- Sb6Se4Te5 (space group No. 12), Se-site Cl (ClSe) (3-fold site), 1/12 substitution: HSE06+D3(BJ) (remark: doubtful: it includes the strain energy of another functional's geometry) substitution energy -0.23 eV